{"formula": "CaF2 (111)", "case": "top Ca atom (originally bonded to 7 F) carrying 2 I (the surface has 2 F fewer), 1.52 nm^2 surface supercell", "xc": "r2SCAN+rVV10", "remark": "a state may be metastable", "Bader atomic charge of Ca [e]": 1.64, "Σq_Bader over the ligands [e]": -1.53, "outward displacement Δz of the calcium atom [Å]": 0.05, "shortest bond distance from the Ca atom to the surface [Å]": 2.26, "number of surface atoms still bonded to the Ca atom": 5}